DFT results

MACE-MPA-0 (machine-learned potential) gives the BaC2MgO6 (11-20) surface (R-3m, rhombohedral) (t_film = 5.0 Å) a surface energy of 0.81 J/m2.
rev-vdW-DF2 predicts that the Cl_Se defect (next to 3 Sc) in NbS2ScSe2 (P3m1, trigonal) (12.5% Cl doping) has a density of states within about 0.4 eV of the Fermi level of 0.615 states/eV per atom.
rigid-ion Morse (force field) predicts that the ordered Mg0.5Zn0.5O (11-20) surface (R3m, rhombohedral) (t_film = 4.9 Å) has a surface energy of 1.29 J/m2.
PBEsol gives the V_Be^{0} defect in wurtzite BeO (periodic cell with 36 atoms) a mean outward shift of the defect site's first shell of neighbours of 0.168 Å and a largest shift of a host atom of 0.174 Å.